DFT results

## trigonal NbMo2RuN4 (space group P3m1, #156), neutral ruthenium vacancy (V(Ru)), 32-atom cell, μi = μi(pure element)
SG4 results
formation energy: -2.07 eV

## Rb2ZnGe (space group Cmcm), neutral Li interstitial, 32-atom cell, from the pure elements
hybrid DFT (HSE06) results
remark: doubtful: it includes the strain energy of another functional's geometry
formation energy: 1.24 eV

## monoclinic Sn3Si3N8 (space group C2, #5), neutral tin vacancy (V(Sn)) (site 2 of 2), 28-atom cell, μi = μi(pure element)
hybrid DFT (HSE06) results
formation energy: 7.81 eV

## rhombohedral Mg3La2Zn3 (space group R3m, #160), neutral zinc vacancy (V(Zn)) (site 1 of 3), 32-atom cell, μi = μi(pure element)
PET-OMat-S (machine-learned potential) results
formation energy: 0.83 eV

## monoclinic Ir2Ga (space group P2/m, #10), neutral iridium vacancy (V(Ir)) (next to 2 Ga and 10 Ir), 24-site supercell, μ_Ga at the Ga-rich limit
DFT-PBEsol results
formation energy: 1.50 eV

## triclinic Bi5SbS4Te5 (space group P1, #1), neutral bismuth-on-tellurium antisite defect (Bi(Te)) (next to 2 Bi and 1 Sb), 30-atom cell, μi = μi(pure element)
TM results
remark: doubtful: it includes the strain energy of another functional's geometry
formation energy: 0.57 eV

## Ca2RhIr3Sn4 (space group P-4m2), neutral Ir vacancy (4-fold site), 30-atom cell, from the pure elements
DFT (LDA) results
remark: doubtful: it includes the strain energy of another functional's geometry
formation energy: 0.56 eV

## tetragonal Mn5FeNi4 (space group P4/m, #83), neutral manganese-on-nickel antisite defect (Mn(Ni)), 30-atom cell, μi = μi(pure element)
N12 results
remark: doubtful: it includes the strain energy of another functional's geometry
formation energy: 0.58 eV